Simulation summary

LaNiSi$_{2}$ (Cmcm) was studied in r²SCAN, where its density ρ equals 5.86 g/cm³, its decomposition energy ΔE$_{d}$ (compound minus competing phases) equals -25 meV atom⁻¹, its atomisation energy per atom equals 5.31 eV atom⁻¹ and its DOS(E$_{F}$) equals 0.41 per eV per atom.
Ga$_{3}$O$_{3}$(AsO$_{4}$) (R3m) was studied in r²SCAN, where its density ρ equals 5.18 g/cm³, its decomposition energy ΔE$_{d}$ (compound minus competing phases) equals 16 meV atom⁻¹ and its atomisation energy per atom equals 4.68 eV atom⁻¹.
Mn$_{3}$SnH (Pm$\bar{3}$m) was studied in r²SCAN, where its density ρ equals 7.28 g/cm³, its decomposition energy ΔE$_{d}$ (compound minus competing phases) equals -45 meV atom⁻¹, its atomisation energy per atom equals 3.16 eV atom⁻¹ and its DOS(E$_{F}$) equals 0.29 per eV per atom.
Within r²SCAN, ZrTiZn$_{2}$ (P4/mmm) is found to have a density ρ of 6.69 g/cm³, a decomposition energy ΔE$_{d}$ (compound minus competing phases) of 19 meV atom⁻¹, an atomisation energy per atom of 3.60 eV atom⁻¹ and a DOS(E$_{F}$) of 0.18 per eV per atom.
La$_{5}$As$_{4}$S (Immm) was studied in r²SCAN, where its density ρ equals 5.89 g/cm³, its decomposition energy ΔE$_{d}$ (compound minus competing phases) equals 4 meV atom⁻¹, its atomisation energy per atom equals 5.39 eV atom⁻¹ and its DOS(E$_{F}$) equals 0.24 per eV per atom.
Y3CSb (P4/mbm) was studied in rev-vdW-DF2, where its density ρ equals 5.83 g/cm³, its decomposition energy ΔE$_{d}$ (compound minus competing phases) equals 15 meV atom⁻¹ and its DOS(E$_{F}$) equals 0.78 per eV per atom.
Within GGA-PBEsol, VCoAs (Pnma) is found to have a density ρ of 8.27 g/cm³, a decomposition energy ΔE$_{d}$ (compound minus competing phases) of -15 meV atom⁻¹ and a DOS(E$_{F}$) of 0.53 per eV per atom.
BeGeN$_{2}$ (Pna2$_{1}$) was studied in r²SCAN+U, where its density ρ equals 4.96 g/cm³ and its decomposition energy ΔE$_{d}$ (compound minus competing phases) equals -161 meV atom⁻¹.
La$_{2}$PtO$_{4}$ (I4/mmm) was studied in r²SCAN+rVV10, where its density ρ equals 8.61 g/cm³, its decomposition energy ΔE$_{d}$ (compound minus competing phases) equals 78 meV atom⁻¹ and its atomisation energy per atom equals 6.53 eV atom⁻¹.
ZnBe$_{2}$S$_{3}$ (Fdd2) was studied in r²SCAN, where its density ρ equals 3.11 g/cm³, its decomposition energy ΔE$_{d}$ (compound minus competing phases) equals 19 meV atom⁻¹ and its atomisation energy per atom equals 4.11 eV atom⁻¹.
La$_{3}$Pt$_{2}$ (R$\bar{3}$) was studied in r²SCAN, where its density ρ equals 9.59 g/cm³, its decomposition energy ΔE$_{d}$ (compound minus competing phases) equals 11 meV atom⁻¹, its atomisation energy per atom equals 5.68 eV atom⁻¹ and its DOS(E$_{F}$) equals 0.89 per eV per atom.
Within r²SCAN+rVV10, Sr$_{2}$SnBi$_{2}$ (Immm) is found to have a density ρ of 6.92 g/cm³, an atomisation energy per atom of 3.27 eV atom⁻¹ and a DOS(E$_{F}$) of 0.37 per eV per atom.
Ba$_{3}$Sn$_{2}$ (P4$_{3}$2$_{1}$2) was studied in r²SCAN+rVV10, where its density ρ equals 5.49 g/cm³, its decomposition energy ΔE$_{d}$ (compound minus competing phases) equals -14 meV atom⁻¹ and its atomisation energy per atom equals 3.56 eV atom⁻¹.
Zr4Pt2N (Fd-3m) was studied in r²SCAN+rVV10, where its density ρ equals 10.52 g/cm³, its decomposition energy ΔE$_{d}$ (compound minus competing phases) equals -2 meV atom⁻¹, its atomisation energy per atom equals 7.18 eV atom⁻¹ and its DOS(E$_{F}$) equals 0.20 per eV per atom.
lithium orthogermanate (Li$_{4}$GeO$_{4}$) (Cmcm) was studied in r²SCAN, where its density ρ equals 3.19 g/cm³, its decomposition energy ΔE$_{d}$ (compound minus competing phases) equals -32 meV atom⁻¹ and its atomisation energy per atom equals 4.54 eV atom⁻¹.
Within r²SCAN, AuTl8 (I4/mmm) is found to have a density ρ of 11.66 g/cm³, a decomposition energy ΔE$_{d}$ (compound minus competing phases) of 37 meV atom⁻¹, an atomisation energy per atom of 2.21 eV atom⁻¹ and a DOS(E$_{F}$) of 0.60 per eV per atom.
Zn5SeS4 (I-4m2) was studied in r²SCAN, where its density ρ equals 4.39 g/cm³, its decomposition energy ΔE$_{d}$ (compound minus competing phases) equals 6 meV atom⁻¹ and its atomisation energy per atom equals 3.11 eV atom⁻¹.
Within r²SCAN, magnesium orthotellurate (Mg$_{3}$TeO$_{6}$) (R$\bar{3}$) is found to have a density ρ of 4.50 g/cm³, a decomposition energy ΔE$_{d}$ (compound minus competing phases) of -50 meV atom⁻¹ and an atomisation energy per atom of 4.79 eV atom⁻¹. In the lab, it shows a density of 4.47 g/cm³ (rhombohedral Mg3TeO6 type, X-ray density).
Within optB86b-vdW, Si$_{2}$Te (P2/c) is found to have a density ρ of 4.03 g/cm³, a decomposition energy ΔE$_{d}$ (compound minus competing phases) of 82 meV atom⁻¹ and a DOS(E$_{F}$) of 0.11 per eV per atom.
Within r²SCAN+rVV10, ErAgTe$_{2}$ (P$\bar{4}$2$_{1}$m) is found to have a density ρ of 7.71 g/cm³ and a decomposition energy ΔE$_{d}$ (compound minus competing phases) of 0 meV atom⁻¹. In the lab, it shows a density of 7.6 g/cm³ (tetragonal, AgGdTe2 type, single crystal, X-ray).
cubic rubidium perchlorate (F$\bar{4}$3m) was studied in r²SCAN, where its density ρ equals 2.78 g/cm³, its decomposition energy ΔE$_{d}$ (compound minus competing phases) equals 72 meV atom⁻¹ and its atomisation energy per atom equals 2.89 eV atom⁻¹. In the lab, RbClO4 (Pnma) shows a density of 3.01 g/cm³.
Within r²SCAN+rVV10, chalcopyrite magnesium germanium phosphide is found to have a density ρ of 3.01 g/cm³, a decomposition energy ΔE$_{d}$ (compound minus competing phases) of 11 meV atom⁻¹ and an atomisation energy per atom of 3.63 eV atom⁻¹. Experiment gives MgGeP2 (sphalerite, F-43m) a density of 2.92 g/cm³ (298 K, X-ray).
CaCoTi(PO4)3 (R3c) was studied in r²SCAN+U, where its density ρ equals 3.14 g/cm³ and its decomposition energy ΔE$_{d}$ (compound minus competing phases) equals 22 meV atom⁻¹.
Within r²SCAN, PuTa$_{2}$Ru$_{3}$ (P4/mmm) is found to have a density ρ of 14.56 g/cm³, a decomposition energy ΔE$_{d}$ (compound minus competing phases) of -23 meV atom⁻¹, an atomisation energy per atom of 6.74 eV atom⁻¹ and a DOS(E$_{F}$) of 0.42 per eV per atom.